DFT results

r²SCAN+rVV10 on rescaled PBEsol geometries predicts that the densely packed, square-faceted A step on the (111) facet of nickel silicide NiSi₂ (fluorite structure, unreconstructed, Si-Ni-Si trilayer-terminated terraces, single-layer step, vicinal (113) surface, terrace width 5.5 Å, most stable edge termination in PBEsol at mid-range chemical potentials, lowest-coordinated atom 5-fold Si, stoichiometric) (remark: such dipoles came out smaller than the few measured ones) has a step-induced dipole moment μ per edge repeat (μ > 0 lowers the work function) of -0.244 D.
PBEsol gives the type-B ledge (close-packed, with a triangular microfacet as its riser) on the (111)-oriented surface of cubic Ag [Fm-3m] (vicinal model: unreconstructed (775), single-height steps, terrace width = 15.7 Å) (remark: such dipoles came out smaller than the few measured ones) a step-induced dipole moment μ per edge repeat (μ > 0 lowers the work function) of 0.118 D.